Simulation summary

Ta18AgGe11 in C2, monoclinic by r2SCAN => bulk modulus 206 GPa
Mg2CdO3 in P-3m1, trigonal by r2SCAN+rVV10 => bulk modulus 161 GPa
Nd4Pt3Ga16 in P4/mmm, tetragonal by r2SCAN => bulk modulus 93 GPa
Sc2W3Si4 in Pnma, orthorhombic by r2SCAN => bulk modulus 193 GPa